First-principles data

| Formula | Symmetry | Theory | Calculated least direct gap [eV] |
|---|---|---|---|
| NaCdPuCl₆ | P-31c | HSE06 | 3.71 |